Simulation summary

Crystal & Symmetry & Case & Theory & Remark & Result \\
\hline
interstitial N$_2$ in amorphous InGaZnO_x (In:Ga:Zn = 2:1:3) & - & at a site beside a void where it rests at charge 0 as an N2 molecule, with N bonded to Zn at 2.48 Å, and N bonded to Zn at 2.41 Å, Fermi level at the conduction band minimum, against N2 gas & r2SCAN & a learned potential made the glass; not checked against measurements; without dispersion; one site in one model & E$_{form}$, charge state 0 1.07 eV \\
bilayer of α-In2Se3-type Ga2S3 (fourfold side up) on α-In2Se3-type Ga2S3 (fourfold side down) in AbBcA BcAaB stacking & - & stacking written from the bottom layer up, anion sites capitalized & r2SCAN+rVV10 & not checked against measurements & perpendicular distance between facing atomic planes of neighbouring layers 3.119 Å; interlayer shear mode of rigid layers 16.6 cm-1; rigid-layer breathing mode frequency 28.2 cm-1 \\
Si(111), with one Cl on each top Si atom & - & etch step (*Si)3SiCl + HF(g) → (*Si)3SiF + HCl(g) (HF replacing Cl), 1.15 nm² cell & HSE06-D3(BJ)//r2SCAN+rVV10 with a ωB97M-V cluster correction & r2SCAN+rVV10 missed its lab check on barriers; a higher saddle may lie on the way & activation barrier relative to the adsorbed reactants 1.61 eV; barrier height relative to the separated reactants 1.48 eV; reverse barrier height measured from the adsorbed product state 1.80 eV \\
gaseous MoOF2 & - & name: difluorooxomolybdenum & ωB97M-V//ωB97X-D3(BJ) & - & ΔE$_{relax}$ (cation, neutral geometry → cation geometry) -0.53 eV; anion relaxation energy (E$_{relaxed}$ − E$_{neutral}$ geometry) -0.10 eV \\
free-standing monolayer MoSi2N4 & - & - & rev-vdW-DF2 & such values missed their lab check & valence band edge position relative to vacuum -5.58 eV \\
gaseous TaI⁻ & - & quartet, anion of: tantalum monoiodide & ωB97X-D3(BJ) & - & zero-point vibrational energy (ZPVE) 0.010 eV; harmonic vibrational frequency 154 cm-1 \\
aqueous NbO(OH)2-ONbO(OH)2 + OH⁻ reaction (Nb–O cleavage, Nb2O5 cluster model) & - & microsolvated by 3 additional H2O, c(etchant) = 1 mol/L, bond hydrolysis & PBE0-D3(BJ)/SMD//B3LYP-D4 & this method missed its lab check; includes the metal's uptake of water; the metal may hold too few waters; forms with a further bridge, which can be much lower, were left out & Gibbs free energy of association of the separated reactants into the reactant complex at 25 °C -62.1 kJ mol⁻¹; ΔG(separated reactants → TS) at 25 °C for Nb–O rupture -17.9 kJ mol⁻¹; ΔG(separated reactants → product complex) at 25 °C -25.7 kJ mol⁻¹ \\
Pb-doped monoclinic Hf$_{0.5}$Zr$_{0.5}$O$_2$ (P21/c) with Pb on 3.12% of cation sites and charge-compensating vacancies on 1.56% of O sites & - & stress-free, Zr$_{16}$Hf$_{15}$PbO$_{63}$ SQS supercell, one configuration & r2SCAN & not checked against measurements & direction-averaged optical permittivity 4.78 \\
Ga-Zn-O in the amorphous phase (Ga:Zn at. ratio 5:1) & - & O atom (neighbours Ga at 1.83 Å (which has 3 O), Zn at 1.91 Å (5 O), Zn at 1.97 Å (4 O); 3.34 Å from the defect) at an O vacancy (charge +1; the missing O was bonded to 3 Ga; nearest metals Ga at 1.8 Å, Ga at 1.9 Å, Ga at 2.5 Å, Zn at 3.1 Å and Ga at 3.4 Å) & LAK on r2SCAN geometries & not checked against measurements; a learned potential made the glass; this form is never the stable one in HSE06 & one-third of the trace of the ¹⁷O hyperfine tensor -47.0 MHz; ¹⁷O HFC tensor principal value of least magnitude -35.3 MHz; principal value of A(¹⁷O) with the second-largest magnitude -35.6 MHz; ¹⁷O hyperfine tensor eigenvalue of greatest magnitude -70.1 MHz \\
single-layer AlTe with a GaSe-type structure stacked on polar single-layer α-In$_2$Se$_3$ & - & 1×1 on 1×1 cells, the polar layer strained to fit, the polar layer's dipole towards GaSe-type AlTe, which lies on its fourfold side & HSE06 on r2SCAN+rVV10 geometries & not checked against measurements & computed electronic band gap 1.6 eV \\
wurtzite-structure ZnO & - & stress-free, single domain & r2SCAN+rVV10 & - & clamped-ion piezoelectric coefficient e33 -0.69 C m⁻²; e33^int 2.01 C m⁻²; frozen-ion elastic constant C33 313 GPa \\
an extra Co atom in borosilicate glass with four B to 15 Si & - & mean over cells' lowest sites & PBEsol on r2SCAN geometries & not checked against measurements; the glass is a bond-switching model; this method may prefer other sites & ε(0/+) − E$_v$ 3.27 eV; ε(-/0) − E$_v$ 4.31 eV \\
gaseous SnCl4(SMe2) & - & name: tetrachloro(dimethyl sulfide)tin & B2GP-PLYP-D3(BJ)//ωB97X-D3(BJ) & not checked against measurements & vertical ionization energy 10.00 eV; first adiabatic ionization energy (cation fragmented but still loosely held together) 8.68 eV; vertical electron affinity (VEA) 1.17 eV; AEA 2.28 eV; first VDE of the corresponding monoanion 3.23 eV \\
the gas-phase dissociative electron attachment e⁻ + Zr(CH2SiMe3)Cl3 → Zr(CH2SiMe3)Cl2 + Cl⁻ & - & - & PBE0-D3(BJ)//ωB97X-D3(BJ) & not checked against measurements & thermochemical threshold at 0 K 1.56 eV \\
Mg2Cu & Fddd & averaged over orientations, single crystal with fully diffuse surfaces, with a the shortest axis and c the longest & RPBE + a Boltzmann size-effect model & not checked against measurements; its bulk resistivity comes from a calculation that missed its lab check & film resistivity ρ at t = 5 nm, T = 295 K 18.4 μΩ cm; film resistivity ρ at t = 10 nm, T = 295 K 12.8 μΩ cm; film resistivity ρ at t = 20 nm, T = 295 K 9.65 μΩ cm; film resistivity ρ at t = 50 nm, T = 295 K 7.60 μΩ cm \\
Cl-segregated Mo(110)/wz-AlN(000$\bar{1}$) coincidence interface, N-terminated & - & solute replacing Mo, d = 0.9 Å from the interface plane, solute density 1/0.84 nm⁻², coincidence cell 6:5, twist 19.5°, ε(AlN) = 1.4%, -0.6% & r2SCAN & not checked against measurements; an idealized interface, with no sites tried inside the AlN & segregation energy relative to a substitutional site in bulk Mo (negative = favorable segregation) -2.21 eV \\
amorphous MoO3 with 4.1 OH per nm² (a model of molybdenum's native oxide) & - & (benzene)(1,3-cyclohexadiene)ruthenium adsorbed, 1.46 nm² cell, gas at 10 Pa & transition-state theory on rev-vdW-DF2//r2SCAN+rVV10 & not checked against measurements; one patch of a glass that a learned potential made & log10 of the equilibrium fractional coverage by the intact molecule at 250 °C, ignoring reactions -1.8 \\
SiHI$_3$(ads) → SiHI$_2$(ads) + I(ads) on Si-terminated CoSi$_2$(111) & - & - & r2SCAN+rVV10//rev-vdW-DF2 & the same calculation in rev-vdW-DF2 missed its lab check & barrier height from the adsorbed reactant to the transition state 0.35 eV; transition-state energy relative to the gas-phase reactant -0.32 eV \\
atomic H on H-precovered Mo(321) (10.8 H/nm²) & - & 1.67 nm² surface supercell & rev-vdW-DF2 & this method missed its lab check on clean surfaces & formation energy relative to H$_2$(g) -0.40 eV \\
pre-reactive complex for the protonolysis reaction BBr$_3$ + CH$_3$OH → BBr$_2$OCH$_3$ + HBr in the gas phase & - & spin-zero state & ωB97X-D3(BJ) & - & H-Br bond distance (bond that forms during the reaction) 2.68 Å; hydrogen-bromine bond order from Mayer analysis for the bond that the reaction forms 0.03 \\
on-surface decomposition Co(CH$_3$CH(CH$_2$)NC(CH$_3$)NCH(CH$_3$)CH$_3$)* → Co* + CH$_3$CH(CH$_2$)NC(CH$_3$)NCH(CH$_3$)CH$_3$* over Co/Si-terminated CoSi(100) & - & - & optB88-vdW//rev-vdW-DF2 & this method puts whole depositions too far uphill & ΔE of reaction with adsorbates at infinite separation 0.32 eV \\
the aqueous oxidation of the Ge-H bond of Ge(SiH3)2F-H (a cluster model of SiGe) by peracetic acid & - & 3 further explicit waters, etchant at 1 mol/L, multistep oxidation & ωB97M-V/SMD//B3LYP-D4 & this method missed its lab check; B3LYP-D4 and ωB97M-V disagree, so the saddle may be misplaced; probably too high, as this functional overestimates saddles with a long O-O bond; ωB97M-V's barriers for Ge and SiGe are far above those from measured etch rates & overall free-energy barrier ΔG‡ (25 °C, largest climb from the reactants or any earlier minimum) 125.6 kJ mol⁻¹; log10 of the per-bond transition state theory rate in s⁻¹ at 25 °C in 1 M etchant -9.2; log10 of the bimolecular Eyring rate constant per bond (L mol⁻¹ s⁻¹, 25 °C, dilute limit) -9.2 \\
reaction Ru(PhEt)(chd)* + O* → Ru(PhEt)* + cyclo[CH(O)CH2CH2CHCHCH]* on Ru(0001) precovered with 7.5 O per nm² & - & 1.59 nm² cell, PhEt: ethylbenzene, chd: 1,3-cyclohexadiene & optB88-vdW//rev-vdW-DF2 & the same calculation in rev-vdW-DF2 missed its lab check on clean surfaces' barriers; only an estimate, as no saddle converged & E$_{act}$ vs. separately adsorbed reactants 1.79 eV \\
Kr–Tc pair (neutral atoms, isolated) & - & lowest state found, φ defined by V(r) = (Z_1Z_2e²/4πε_0r)φ(r) & scalar-relativistic r2SCAN & not checked against measurements; r2SCAN's free Tc atom has a configuration that isn't the lowest in CCSD(T) & screening function at an interatomic distance of 2.8 Å 2.31e-05; screening function at an interatomic distance of 3 Å 1.06e-05 \\
t-ZrO$_2$ (P42/nmc) & - & coherent with the (011) plane of the polar phase at +2% biaxial strain, in its own most stable orientation & r2SCAN+rVV10 & - & average Bader charge of Zr 2.69 e; average Bader charge of O -1.34 e \\
nitrogen incorporated in place of oxygen in the amorphous InGaZnO$_4$ network & - & site-averaged value & HISS & a learned potential made the glass; not checked against measurements, and a related check on crystals missed; a single hole may be bound too weakly & E$_c$ − ε(0/+) 1.55 eV; E$_c$ − ε(-/0) 1.11 eV; ε(0/+) − E$_v$ 1.84 eV; ε(-/0) − E$_v$ 2.29 eV \\
2-atom aluminum cluster on an unsupported MoS$_2$ monolayer with one out of 16 upper-layer S atoms missing & - & most stable configuration found, no reaction with the surface & rev-vdW-DF2 & the same calculation in r2SCAN+rVV10 missed its lab check; the flat form isn't level & excess energy per atom relative to the bulk metal 0.49 eV; binding energy per atom relative to free atoms (positive = bound) 2.86 eV \\
lithium strontium germanide (LiSr$_2$Ge$_3$) & #70 & r2SCAN-relaxed structure, a < b < c & r2SCAN with spin–orbit coupling & its Fermi surface is small, so slight doping could change this greatly & ballistic-limit conductance per cross-sectional area, current crossing the (111) plane 0.0426 ×10¹⁵ S/m² \\
gas-phase reaction Ge(NMe2)4 + NH3 → Ge(NH2)(NMe2)3 + HNMe2 & - & - & PBE0-D3(BJ) & - & transition-state imaginary wavenumber (magnitude) 935 cm-1; d(N-H) of the breaking bond in the transition state 1.361 Å; d(Ge-N) of the breaking bond in the transition state 2.032 Å; forming N-H bond length in the transition state 1.201 Å; forming Ge-N bond length in the transition state 2.148 Å \\
In-Zn-O in the amorphous phase (In:Zn at. ratio 2:1) & - & In atom (bonded to 6 O; 3.26 Å from the defect) at an O vacancy (charge 0; the missing O was bonded to 3 In; nearest metals In at 1.4 Å, In at 2.1 Å, In at 2.4 Å, In at 3.3 Å and In at 3.3 Å) & r2SCAN & such values missed their lab check, which had only other elements; a learned potential made the glass & ¹¹⁵In nuclear quadrupole coupling constant (C_Q) 178 MHz; EFG asymmetry parameter η 0.56 \\
clean Y$_2$O$_3$(111), bixbyite (D5_3) structure & - & ligand transfer O* + Hacac → O-H* + acac*, which hands acac to a top Y atom (originally bonded to 5 O), surface unit cell of 1.94 nm² & ωB97M-V//r2SCAN+rVV10 & not checked against measurements; a lower path may exist & activation barrier relative to the adsorbed state 0.16 eV; TS energy relative to separated reactants -1.57 eV; reverse barrier 1.17 eV \\
methylated amorphous SiO2 (a model of SiOCH), with 2.8 Si-CH3 and 1.4 OH per nm² & - & reaction O-H* + SiH2I2 → O-SiH2I* + HI, 1.45 nm² cell & r2SCAN+rVV10 & not checked against measurements; one patch of a glass that a learned potential made; the slab may have a lower form & reaction energy before product desorption, relative to the separated reactants -0.70 eV; reaction energy including product desorption, relative to the separated reactants -0.52 eV; desorption energy E$_{des}$ of the gas-phase product 0.19 eV \\